Calculated properties

Formula, Space group, Functional, Result
Mn3PS8, R-3m, r²SCAN+rVV10, first moment of the normalized manganese partial phonon density of states 244 cm⁻¹; first moment of the normalized phosphorus partial phonon density of states 295 cm⁻¹; first moment of the normalized sulfur partial phonon density of states 266 cm⁻¹
YZnSn2, P4/nmm, DFT (r2SCAN), first moment of the normalized yttrium partial phonon density of states 133 cm⁻¹; first moment of the normalized zinc partial phonon density of states 115 cm⁻¹; first moment of the normalized tin partial phonon density of states 102 cm⁻¹
LiSr2CoN2, P4_2/mnm, DFT (r2SCAN), first moment of the normalized lithium partial phonon density of states 350 cm⁻¹; first moment of the normalized strontium partial phonon density of states 133 cm⁻¹; first moment of the normalized cobalt partial phonon density of states 205 cm⁻¹; first moment of the normalized nitrogen partial phonon density of states 406 cm⁻¹
FeCo6Ga5, Cmmm, DFT (r2SCAN), first moment of the normalized iron partial phonon density of states 221 cm⁻¹; first moment of the normalized cobalt partial phonon density of states 203 cm⁻¹; first moment of the normalized gallium partial phonon density of states 191 cm⁻¹
SrAuF4, I4/mcm, DFT (r2SCAN), first moment of the normalized strontium partial phonon density of states 143 cm⁻¹; first moment of the normalized gold partial phonon density of states 109 cm⁻¹; first moment of the normalized fluorine partial phonon density of states 252 cm⁻¹
scrutinyite (lead dioxide), -, DFT (r2SCAN), first moment of the normalized lead partial phonon density of states 129 cm⁻¹; first moment of the normalized oxygen partial phonon density of states 386 cm⁻¹
FeTiO3 (iron(II) titanate), Cc, r²SCAN+U, first moment of the normalized iron partial phonon density of states 200 cm⁻¹; first moment of the normalized titanium partial phonon density of states 310 cm⁻¹; first moment of the normalized oxygen partial phonon density of states 424 cm⁻¹
C12H8FeN10, C2/m, r²SCAN+rVV10, first moment of the normalized iron partial phonon density of states 329 cm⁻¹; first moment of the normalized carbon partial phonon density of states 835 cm⁻¹; first moment of the normalized nitrogen partial phonon density of states 671 cm⁻¹; first moment of the normalized hydrogen partial phonon density of states 1669 cm⁻¹
Ti3Co20B6, Fm-3m, DFT (r2SCAN), first moment of the normalized titanium partial phonon density of states 221 cm⁻¹; first moment of the normalized cobalt partial phonon density of states 231 cm⁻¹; first moment of the normalized boron partial phonon density of states 510 cm⁻¹
MgGeB2O6, C2/c, DFT (r2SCAN), first moment of the normalized magnesium partial phonon density of states 368 cm⁻¹; first moment of the normalized germanium partial phonon density of states 274 cm⁻¹; first moment of the normalized boron partial phonon density of states 803 cm⁻¹; first moment of the normalized oxygen partial phonon density of states 567 cm⁻¹
BaCF, C2/m, DFT (r2SCAN), first moment of the normalized barium partial phonon density of states 98 cm⁻¹; first moment of the normalized carbon partial phonon density of states 499 cm⁻¹; first moment of the normalized fluorine partial phonon density of states 206 cm⁻¹
Ba3V2O3S4, P6_3, DFT (r2SCAN), first moment of the normalized barium partial phonon density of states 88 cm⁻¹; first moment of the normalized vanadium partial phonon density of states 299 cm⁻¹; first moment of the normalized oxygen partial phonon density of states 407 cm⁻¹; first moment of the normalized sulfur partial phonon density of states 215 cm⁻¹